Calculated properties

Within PET-OMat-S (machine-learned potential), SnSTe (space group Imma) is found to have a volume of 29.3 Å³ per atom.
RuMnP4 (space group P2/m) was studied in DFT-PBEsol, where its volume equals 13.6 Å³ per atom.
Within DFT-PBEsol, MoLuO4Cl (space group P-1) is found to have a volume of 16.6 Å³ per atom.
Fe5Ta4Sc (space group P4/mmm) was studied in DFT-PBEsol, where its volume equals 14.0 Å³ per atom.
Within r2SCAN+rVV10, Sr2Te3Se3 (space group Cm) is found to have a volume of 28.8 Å³ per atom.
Within GFN1-xTB (tight binding), SnGe2Si5 (space group I-42m) is found to have a volume of 23.6 Å³ per atom.
Within DFT-r2SCAN, CuPt3Sc3Ge2 (space group P-62m) is found to have a volume of 16.6 Å³ per atom.
Within DFT-r2SCAN, Fe2EuSi2 (space group I4/mmm) (remark: doubtful: it relaxed to a cell whose proportions differ from the given one's by over 8%) is found to have a volume of 16.1 Å³ per atom.
Within DFT-r2SCAN, SnPb3Se4 (space group I4/mmm) is found to have a volume of 29.0 Å³ per atom.
Within MACE-MPA-0 (machine-learned potential), Rh4CoRuMoTa (space group Amm2) is found to have a volume of 14.2 Å³ per atom.
SrCo2Ga5 (space group Immm) was studied in DFT-r2SCAN, where its volume equals 17.3 Å³ per atom.
HgCdAg2Rb2Se4 (space group C222) was studied in DFT-HSE06, where its volume equals 28.3 Å³ per atom.